DFT results

Ba2AgPuO6 [C2/m] by r2SCAN -> cell volume per atom 16 Å³ per atom
Tl2MnBr5 [Cm] by r2SCAN+U+rVV10 shifted to the HSE06 gap -> refractive index along the b axis at 589 nm 1.54, RI at 589 nm (along c) 1.68, refractive index at 589 nm normal to the bc plane 1.88
Nb2GaSb3 [P-4m2], 121Sb Mössbauer resonance by r2SCAN -> average Mössbauer isomer shift (IS) referenced to InSb 1.05 mm/s
PdPaF6 [P-1] by r2SCAN+rVV10 -> conduction-band effective mass 8.30 mₑ